First-principles data

Nb₃Ga₂ (P4/mbm) was studied in r2SCAN meta-GGA, where its formation energy equals -0.45 eV/atom. Within r2SCAN meta-GGA, Li₁₅Cu₈Sn₆ (P3̄) is found to have a formation energy of -0.27 eV/atom. Within r2SCAN meta-GGA, BaPdSb (P6₃/mmc) is found to have a formation energy of -1.03 eV/atom. RbTlC₄O₄ (Cm) was studied in r2SCAN meta-GGA, where its formation energy equals -0.88 eV/atom.